Computed values

r²SCAN gives Sr3BaO4 (space group #221) (+2% biaxial strain in the (001) plane) a lowest zone-centre optic mode frequency (negative when imaginary) of 59.96 cm^-1.